[HSE] EuSi2 (I41/amd): computed energy band gap = 0.00 eV
[HSE] Y4Au3Zn (P4/mmm), biaxial ε_∥ = -3%, (001) plane: computed energy band gap = 0.00 eV